DFT results

* Si, Bi_Si-Se_Si, charge 0, spin 1/2, about C3v symmetry, nucleus: Si with 4 Si at 2.35 to 2.36 Å, 3.85 Å from the atom with the most spin, mean of 3 alike: HSE (remark: probably depends on the cell's size; the isotropic part lacks core polarization) principal ²⁹Si hyperfine value (smallest in size) -12.7 MHz, principal ²⁹Si hyperfine value (middle in size) -12.8 MHz, principal ²⁹Si hyperfine value (largest in size) -15.1 MHz